First-principles data

| Crystal | Symmetry | Case | Theory | Result |
|---|---|---|---|---|
| M'-fergusonite erbium tantalate | - | - | SOGGA | maximum local spin moment 2.877 μB |
| LaMnSbO6 | P312 | -1% biaxial strain in the (0001) plane | HISS | maximum local spin moment 2.788 μB |
| CoPtNi2 | I-4m2 | - | HSE12 | maximum local spin moment 2.352 μB |
| Cu4Ni2SiGeO10 | Cm | +1.5% uniaxial strain along [001] | r²SCAN | maximum local spin moment 1.696 μB; strain energy E_s 1.654 meV/atom; longitudinal stress in uniaxial tension (+) or compression (−) 3.089 GPa |